We ran mTASK on Li3ClI2 (Imm2) and found that its hole effective mass (harmonic mean over directions) is 1.250 m0. When B$_{3}$N$_{2}$P (I$\bar{4}$m2, No. 119) (under an applied pressure of 10 GPa) is calculated with DFT (LDA), the calculated E$_{gap}$ is 1.3 eV. We ran WC on Cl$_{8}$Hg$_{2}$PdRb$_{2}$ (C2/m, No. 12) and found that its E$_{form}$ is -1.2 eV per atom. We ran DFT-PBEsol on Au$_{3}$Ca$_{2}$ (P$\bar{3}$m1, No. 164) and found that its E$_{form}$ is -0.6 eV per atom. When Zr6AlN (R-3) is calculated with DFT-r2SCAN, the average DOS within approximately ±0.2 eV of the Fermi level is 0.847 states/eV per atom. We ran bond-order (force field) on zinc-blende cadmium selenide (uniaxial [110] strain of +1.5%) (remark: without LO-TO splitting) and found that its ω$_{max}$(Γ) is 226 cm^-1. Experimentally, unstrained CdSe (zincblende, F-43m) has a zone-centre TO phonon of 169 cm⁻¹ (300 K). We ran DFT-PBEsol on Ge$_{5}$HfN$_{8}$ (R$\bar{3}$m, No. 166) and found that its volume per atom is 11 A^3/atom. We ran rVV10 on ZrPt2S2Te4 (P3m1) (at 0.5 GPa) and found that its average DOS within approximately ±0.2 eV of the Fermi level is 0.471 states/eV per atom. We ran DFT-PBEsol on nine-layer rhombohedral barium ruthenate (uniaxial [0001] strain of -0.8%) and found that its calculated E$_{gap}$ is 0.0 eV. When Au$_{2}$GeSe$_{3}$ (Imm2, No. 44) is calculated with PET-MAD-S 1.6 (machine-learned potential), the volume per atom is 25 A^3/atom. We ran DFT-PBEsol on AgCuHgSe$_{4}$Sn (I$\bar{4}$, No. 82) and found that its E$_{form}$ is -0.2 eV per atom. We ran DFT-HSE06 on AsHKNa (P3m1, No. 156) and found that its calculated E$_{gap}$ is 1.5 eV. When CSiSn (Imm2, No. 44) (+2.4% biaxial strain parallel to (001), zero out-of-plane strain) is calculated with DFT-r2SCAN, the average DOS within approximately ±0.2 eV of the Fermi level is 0.162 states/eV per atom, the strain energy per atom is 14.88 meV/atom and the average of the two in-plane principal stresses (tension taken as positive) is 5.502 GPa. When C$_{6}$NbTa$_{4}$Ti (P3m1, No. 156) is calculated with DFT-r2SCAN, the bulk resistivity at room temperature is 24 μΩ·cm. When MgZnSi (F-43m) is calculated with PET-OMat-S (machine-learned potential), the Γ-point frequency of the computational cell's topmost phonon branch is 317.3 cm^-1 and the E$_{mix}$ (ref. Mg$_{2}$Si and Zn$_{2}$Si, both Fm$\bar{3}$m) is -11.90 meV/atom. We ran PBEsol+U on Ir$_{2}$NbO$_{8}$V (Immm, No. 71) and found that its total magnetic moment per atom is 0.1 μ_B/atom. We ran DFT-HSE06 on LaAu2Ge2 (I4/mmm) and found that its average DOS within approximately ±0.2 eV of the Fermi level is 0.207 states/eV per atom. We ran rVV10 on montroydite (mercuric oxide) (Pnma, No. 62) (shear strain of +1.12% between the [100] and [001] directions) (remark: without LO-TO splitting) and found that its ω$_{max}$(Γ) is 534 cm^-1. We ran r²SCAN+D3(BJ)-ATM on Ag$_{4}$BrCl$_{3}$ (I$\bar{4}$2m, No. 121) (remark: without LO-TO splitting) and found that its ω$_{max}$(Γ) is 201 cm^-1. We ran DFT-r2SCAN on C$_{2}$HfSi (P6$_{3}$mc, No. 186) (under an applied pressure of 5 GPa) and found that its volume per atom is 13 A^3/atom. When In$_{3}$La$_{2}$ScTe$_{6}$ (Cm, No. 8) is calculated with DFT-r2SCAN, the hole effective mass (harmonic mean over directions) is 0.248 m0, the Γ-point frequency of the computational cell's topmost phonon branch is 186.2 cm^-1 and the E$_{mix}$ (ref. ScInTe$_{2}$ and LaInTe$_{2}$, both R3m) is 13.18 meV/atom. We ran DFT-HSE06 on BaCa$_{2}$LaPt (P4/mmm, No. 123) (remark: doubtful: it includes the strain energy of another functional's geometry) and found that its E$_{form}$ is -0.5 eV per atom. We ran DFT-r2SCAN on tungsten monohydride (WH) (P6$_{3}$/mmc, No. 194) (under biaxial strain of -4.5% in the (0001) plane) and found that its lattice constant a is 2.796 Å, its cell length c is 4.900 Å, its volumetric mass density is 18.50 g/cc, its average distance from each atom to its closest neighbor is 2.027 Å, its distance from tungsten to the closest atom in its first coordination shell is 2.027 Å and its maximum first-shell W–neighbour separation r$_{max}$ is 2.027 Å. When Mg2Al2Te4Se (P-3m1) (+0.5% uniaxial strain along [1-100]) is calculated with r²SCAN+rVV10, the volume per atom is 28 A^3/atom.